Compound	Symmetry	Functional	Result
Al2Ca	P63/mmc, #194	r²SCAN	modulus of the aluminum nuclear quadrupole coupling e²Qq/h 5.21 MHz; highest Al NQR frequency 1.56 MHz
Rh2Mg2SrB	P4/mmm, #123	r²SCAN	modulus of the magnesium nuclear quadrupole coupling e²Qq/h 7.60 MHz; highest Mg NQR frequency 2.28 MHz; V_zz at the Rh nucleus 5.73 ×10²¹ V/m²; Rh quadrupolar asymmetry parameter η_Q 0.95; V_zz at the B nucleus 1.82 ×10²¹ V/m²; B quadrupolar asymmetry parameter η_Q 0.00
Ni8GeAs2	C2/m	r²SCAN	modulus of the arsenic nuclear quadrupole coupling e²Qq/h 26.0 MHz; highest As NQR frequency 14.4 MHz
SnTaRu2	I4/mmm, #139	r²SCAN	modulus of the tantalum nuclear quadrupole coupling e²Qq/h 75.6 MHz; highest Ta NQR frequency 16.2 MHz; V_zz at the Sn nucleus -0.92 ×10²¹ V/m²; Sn quadrupolar asymmetry parameter η_Q 0.00
RbMnZrS3	Cmcm	r²SCAN	modulus of the manganese nuclear quadrupole coupling e²Qq/h 31.7 MHz; highest Mn NQR frequency 9.49 MHz; V_zz at the Zr nucleus 2.37 ×10²¹ V/m²; Zr quadrupolar asymmetry parameter η_Q 0.45; modulus of the zirconium nuclear quadrupole coupling e²Qq/h 10.1 MHz; highest Zr NQR frequency 2.92 MHz
AlPt9Nb2	P4/mmm, #123	r²SCAN	modulus of the aluminum nuclear quadrupole coupling e²Qq/h 0.928 MHz; highest Al NQR frequency 0.278 MHz
TlFeVSe3	P21/m	r²SCAN	modulus of the vanadium nuclear quadrupole coupling e²Qq/h 4.00 MHz; highest V NQR frequency 0.842 MHz
AuTiHf	P4/nmm, #129	r²SCAN	modulus of the titanium nuclear quadrupole coupling e²Qq/h 19.9 MHz; highest Ti NQR frequency 4.27 MHz